- β-Ga2O3 (C2/m) with Zr on 2.5% of the Ga sites (9.5×10²⁰ cm⁻³), periodic array of neutral dopants, site beside 6 O, at the undoped r2SCAN lattice, no spin-orbit coupling: TASK on r²SCAN geometries (remark: not checked against measurements) Fermi level position above the conduction band edge of the undoped host in the rigid-band approximation (RBA) at the same electron count 0.971 eV, N(E<sub>F</sub>) of the undoped host with rigid bands filled to the same electron concentration 1.8e+21 per eV per cm³
- amorphous organosilicate dielectric (SiCOH) averaging 0.33 methyl groups per silicon atom (simulated as Si<sub>30</sub>C<sub>10</sub>O<sub>55</sub>H<sub>30</sub>), one HF molecule, deepest energy well in a single cell, centered 2.45 Å from the closest atom of the undisturbed matrix, with a closest contact of 1.64 Å between H and O: rev-vdW-DF2 on r²SCAN+rVV10 geometries (remark: not checked against measurements; the glass is a bond-switching model) ΔE<sub>sol</sub> (free gas → dissolved state, negative if exothermic) -0.43 eV
- SiBr2CH3 adsorbed on Si-terminated tetragonal MoSi2(112): rev-vdW-DF2 (remark: some starts fell apart, so it may be short-lived) shortest Si_ads–Si_surf distance 2.34 Å, carbon–hydrogen bond length in the adsorbate 1.10 Å, carbon–silicon bond length in the adsorbate 1.87 Å, silicon–bromine bond length in the adsorbate 2.26 Å
- reaction Ta(CH3)3Cl2(g) + 25/2 SiH2Cl2(g) → TaSi2(s) + 15/2 SiHCl3(g) + 3 SiH3CH3(g) + 2 H2(g) + 9/2 HCl(g): optB88-vdW//rev-vdW-DF2 (remark: this method missed its lab check, putting depositions too far uphill) reaction energy from total electronic energies 0.58 eV, Gibbs reaction energy at 200 °C, all gases at 1 bar each -0.92 eV, Gibbs reaction energy at 300 °C, all gases at 1 bar each -1.20 eV, Gibbs reaction energy at 400 °C, all gases at 1 bar each -1.50 eV
- HfCl4 adsorbed on fluorinated anatase TiO2(001), with 4.7 terminal F per nm², molecular adsorbate, areal density 0.78 nm⁻²: rev-vdW-DF2//r²SCAN+rVV10 (remark: not checked against measurements; the real surface's reconstruction is left out) adsorption energy (negative if bound) -1.40 eV
- fluorinated wz-ZnO(10-10), 11.9 F nm⁻², reaction Zn(NMe3)* + NMe3(g) → Zn(NMe3)2* at a top Zn atom (originally bonded to 4 F and 1 O), cell area 1.34 nm²: r²SCAN+rVV10 (remark: not checked against measurements; a state may be metastable; the surface is metastable, as it has a lower form) energy of reaction for ligand uptake -1.39 eV
- one Ne atom on free-standing pristine monolayer 1T-HfS2, at the transition state for passing through: r²SCAN+rVV10 (remark: bonds of the sheet break open; may not be converged) sheet deformation energy 2.55 eV
- F at a subsurface interstitial site of Si-terminated NiSi<sub>2</sub>(111), F in its lowest-energy position at 2.58–5.16 Å depth, 2.0 atoms nm⁻²: BEEF-vdW on rescaled rev-vdW-DF2 geometries (remark: the same calculation in rev-vdW-DF2 missed its lab check on pure metals) absorption energy E<sub>abs</sub> of F referenced to HF(g) − 1/2 H<sub>2</sub>(g) (negative when exothermic) 2.21 eV, ΔE vs. F(ads) 3.73 eV
- single Ru adatom on a single pseudomorphic layer of Ni on Co(0001): RPBE (remark: the same calculation in r2SCAN+rVV10 missed its lab check on metal adatoms; the added element's arrangement is assumed) adatom adsorption energy, E<sub>ads</sub> = E(slab+atom) − E(slab) − E(atom) -3.780 eV
- tetragonal LaZn<sub>2</sub>Al<sub>2</sub> (space group I4/mmm, tetragonal), r²SCAN geometry: HSE06 + Boltzmann transport with a constant mean free path (remark: not checked against measurements) three-axis average of the transverse orbital MR at a field-mean free path product of 100 T nm 1.5 %, three-axis average of the transverse orbital MR at a field-mean free path product of 1000 T nm 42 %, longitudinal orbital MR (three-axis average, field × mean free path = 100 T nm) 1.0 %, longitudinal orbital MR (three-axis average, field × mean free path = 1000 T nm) 27 %
- an interstitial N2 molecule in amorphous Ga-Zn oxide (Ga:Zn = 5:1), at a site beside a void where it rests at charge 0 as an N2 molecule, with N bonded to no metal, and N bonded to no metal, Fermi level at the conduction band minimum, against N2 gas: HSE06 (relaxed in HSE06) (remark: a learned potential made the glass; not checked against measurements; without dispersion; one site in one model) charged-state formation energy (q = 0) 1.27 eV
- polar Pca2_1 HfO<sub>2</sub>(001) slab between the (110) faces of two tantalum electrodes shorted together, 8-cation-plane slab, tantalum in the bcc structure strained in plane to fit the ferroelectric, abrupt interfaces, no domain walls, polarization taken relative to the cubic CaF2-type phase: TASK on r²SCAN+rVV10 geometries (remark: the same calculation in HSE06 missed its lab check) electron injection barrier at the electrode from which the polarization points away 1.84 eV, electron injection barrier at the electrode to which the polarization points 2.35 eV, depth of the valence-band maximum below the electrode Fermi level (P away from the interface) 4.03 eV, hole barrier height for polarization directed toward the interface 3.52 eV
- Ir(111) surface with a 1/4 ML (2×2) oxygen overlayer in fcc hollow sites, C atom (in C5H4N; bonded to H and 2 C; one of 3 alike) of reacted pyridine (split into C5H4N (on Ir and O) and H (on Ir)), coverage = 0.98/nm2: PBEsol ΔSCF on r²SCAN+rVV10 geometries (remark: not checked against measurements; other products may be lower) core-level C 1s binding-energy shift (relative to C bonded to H and 2 C in gaseous pyridine, 1.39 and 1.39 Å from its heavy neighbours, after adding the adsorbate-free surface's work function) -1.08 eV
- antipolar o-ZrO<sub>2</sub> (Pbca) with 12.5% Er cation substitution compensated by 3.12% vacancies on the O sublattice, cell and ions relaxed to zero stress, single Zr<sub>28</sub>Er<sub>4</sub>O<sub>62</sub> SQS cell: DFT (PBEsol) (remark: not checked against measurements) short lattice constant of the pseudocubic cell 5.079 Å, pseudocubic lattice parameter b<sub>pc</sub>, with a<sub>pc</sub> ≤ b<sub>pc</sub> ≤ c<sub>pc</sub> 5.122 Å, largest pseudocubic lattice parameter 5.246 Å
- beta-Ga2O3 (space group C2/m), C on O's site next to a vacancy of O, charge -2, at a 4-fold site of O and a 3-fold site of O, C1 symmetry, atom: the defect's C, with 4 Ga as neighbours: DFT (r2SCAN) Einstein frequency along the stiffest axis (all other atoms fixed) 895 1/cm, Einstein wavenumber along the intermediate principal axis (all other atoms fixed) 682 1/cm, lowest vibrational wavenumber from the single-atom partial Hessian (all other atoms frozen) 646 1/cm
- cleavage of the AlCl₃–C₂H₄ bond in gas-phase AlCl₃(C₂H₄): CCSD(T)//ωB97X-D3(BJ) (remark: not checked against measurements) BDE at 0 K 0.50 eV
- amorphous Ga-Zn oxide (Ga:Zn = 1:2), Ga atom (neighbours O at 1.86, 1.87, 1.96 and 2.23 Å; nearest metal Zn at 2.87 Å; 1.9 Å from the defect) with the most spin in its sphere at an O vacancy (charge +1; the missing O was bonded to 2 Ga and 1 Zn; nearest metals Zn at 1.8 Å, Ga at 1.9 Å, Ga at 2.3 Å, Zn at 2.8 Å and Ga at 3.4 Å): LAK on r²SCAN geometries (remark: not checked against measurements; a learned potential made the glass; it may ionize in a larger cell; the isotropic part lacks core polarization; this form is never the stable one in HSE06) Fermi contact term of the ⁶⁹Ga nucleus 1471 MHz, ⁶⁹Ga hyperfine tensor principal component with the smallest absolute value 1417 MHz, intermediate-magnitude principal value of the ⁶⁹Ga hyperfine tensor 1420 MHz, largest-magnitude principal value of the ⁶⁹Ga hyperfine tensor 1577 MHz
- organosilicate glass (SiCOH) with CH3/Si = 1 (Si<sub>22</sub>C<sub>22</sub>O<sub>33</sub>H<sub>66</sub> model), reaction Si-CH3 + NH3 → Si-NH2 + CH4 of one molecule with one Si-CH3 bond, for the bond that gave the lowest TS in the search: r²SCAN on r²SCAN+rVV10 geometries (remark: barely checked against measurements; the glass is a bond-switching model; probably about 0.2 eV too low, to judge by coupled cluster on molecules; the molecule may have easier ways to react) E<sub>TS</sub> − E(lowest state of the molecule beside the bond) 1.97 eV
- the gas-phase dissociative ionization e⁻ + MoCp(CO)3 → Mo(CO)3 + Cp⁺ + 2 e⁻: r²SCAN-D4//ωB97X-D3(BJ) (remark: not checked against measurements) thermochemical threshold at 0 K 11.89 eV
- gaseous AlBr3(NCMe)⁺, doublet, cation of: (acetonitrile)tribromoaluminium: ωB97X-D3(BJ) length of the shortest bond between central Al and ligand Br 2.192 Å, maximum Al–Br distance (central atom to ligand) 2.320 Å, r(Al-N) 1.909 Å, minimum Br-Al-Br angle 77 degrees, max. bond angle Br-Al-Br 125 degrees, minimum Br-Al-N angle 107 degrees
- gas-phase reaction CBr2 → CBr + Br: r²SCAN-D4//PBE0-D3(BJ) (remark: the program warned about an electronic state) bond dissociation enthalpy at 298 K 268.7 kJ/mol
- fluorinated MgO(111), with 13.1 bridging F per nm², recoil ejection of MgF from the surface, kick along the outward normal to the group MgF as a whole with ligands that it shared with its neighbours, which has 3 Mg-O, 2 Mg-F and 2 F-Mg bonds to the surface and whose Mg lies 0.96 Å below the highest atom, 0.91 nm² cell at 0 K, one trajectory after a recoil of 14.01 eV: r²SCAN molecular dynamics increase in potential energy at t = 6.94 fs 1.46 eV, increase in potential energy at t = 14.3 fs 2.97 eV, increase in potential energy at t = 21.82 fs 3.71 eV, increase in potential energy at t = 29.54 fs 4.73 eV, increase in potential energy at t = 37.98 fs 5.68 eV, increase in potential energy at t = 47.43 fs 6.67 eV
- tetragonal LiBi (space group P4/mmm, tetragonal), Fuchs–Sondheimer p = 0, no grain-boundary scattering, averaged over orientations: r²SCAN + a Boltzmann size-effect model (remark: not checked against measurements; its bulk resistivity comes from a calculation that missed its lab check) ρ<sub>film</sub> (5 nm, 295 K) 26.1 μΩ cm, ρ<sub>film</sub> (10 nm, 295 K) 19.9 μΩ cm, ρ<sub>film</sub> (20 nm, 295 K) 16.7 μΩ cm, ρ<sub>film</sub> (50 nm, 295 K) 15.0 μΩ cm
- monoclinic HfO2 (space group P21/c), C on O's site next to Sc on Hf's site, charge +3, at a 3-fold site of O, C1 symmetry: DFT (r2SCAN) ⟨d(C–O)⟩ over 2 O neighbors of the defect C 1.335 Å, total spin magnetic moment 0 μ_B
- hydrogenated amorphous silicon-carbon alloy (a-SiC:H) with 42 at.% H (model composition Si<sub>40</sub>C<sub>44</sub>H<sub>60</sub>), reaction Si-H + H2 → Si-H + H2 of one molecule with one Si-H bond, 3 typical bonds, averaged: PBE0-D3(BJ) on r²SCAN+rVV10 geometries (remark: the same calculation in r2SCAN+rVV10 missed its lab check on reaction energies; the glass is a bond-switching model; an exchange, so it measures only a rearrangement of the glass) E<sub>products</sub> − E<sub>reactants</sub> (free molecule and empty glass as reactants, byproduct removed to the gas phase) 0.00 eV
- a-InZnO (In:Zn = 1:5), Zn atom (bonded to 4 O at 1.92 to 2.09 Å), defect-free, melt-quenched sample 1: r²SCAN with semicore states (remark: such values missed their lab check; a learned potential made the glass) ⁶⁷Zn quadrupole coupling constant (C_Q) 16.9 MHz
- a-InGaO (In:Ga = 3:1), In atom (bonded to 5 O; 3.71 Å from the defect) at an O vacancy (charge 0; the missing O was bonded to 1 In and 2 Ga; nearest metals Ga at 2.0 Å, In at 2.0 Å, Ga at 2.7 Å, Ga at 3.2 Å and In at 3.5 Å): DFT (r2SCAN) (remark: not checked against measurements; a learned potential made the glass; with the core hole its sign may differ) initial-state In 1s core-level shift (CLS) from the mean In binding energy in the defect-free film 0.08 eV, In 1s binding energy shift in the initial-state approximation, relative to the same atom without the defect 0.27 eV
- gas-phase reaction BH2Br → BHBr + H: a collision-limit estimate on CCSD(T)//PBE0-D3(BJ) with Lindemann falloff (remark: not checked against measurements) upper-limit log10 k (k in s⁻¹) at 300 °C with 100 Pa of N<sub>2</sub> as bath gas -27.5
- non-crystalline InGaZnO<sub>4</sub> formed by cooling at 270 kelvin per picosecond, O atom (neighbours Zn at 1.91 Å (which has 5 O), Zn at 2.03 Å (3 O), In at 2.09 Å (5 O), Zn at 2.36 Å (5 O); 2.6 Å from the defect) at interstitial H (charge -1; as H on metal; nearest metals Zn at 1.6 Å, In at 1.8 Å, Zn at 3.0 Å, Ga at 3.2 Å and In at 3.3 Å): DFT (r2SCAN) (remark: such values missed their lab check; a learned potential made the glass; usually not the lowest form at this charge; includes a lasting rearrangement of the glass) ¹⁷O quadrupole coupling C_Q (eQV_zz/h) 3.84 MHz, asymmetry parameter η of the electric field gradient tensor 0.51
- the reaction Pt(CH3)2(cod)(g) + SiH2I2(g) → PtSi(s) + 4 C2H2(g) + 3 H2(g) + 2 CH3(g) + 2 I(g), cod: 1,5-cyclooctadiene: CCSD(T) with measured sublimation enthalpies and rev-vdW-DF2's formation energy of the solid ΔH<sub>r</sub> at 298 K 13.10 eV
- tetragonal GeSi<sub>3</sub> (space group P-4m2, tetragonal), Ge-site S (SGe), ordered phase of the alloy: hybrid DFT (HSE06) (remark: a less sure level; may be too deep; a charge may not be stable; this method missed its lab check) (+1/0) level relative to the valence band maximum 0.63 eV, (+1/0) level's depth below the conduction band minimum 0.29 eV
- aqueous complexation reaction [CrCl<sub>2</sub>(H<sub>2</sub>O)<sub>4</sub>]⁺ + Cl⁻ = [CrCl<sub>3</sub>(H<sub>2</sub>O)<sub>3</sub>]⁰ + H<sub>2</sub>O: r²SCAN-D4/SMD//B3LYP-D4 with no outer waters (remark: the same calculation in ωB97M-V/SMD missed its lab check; the method's mean absolute error on like measurements is 8.8 log units) log K for binding at 25 °C 8.8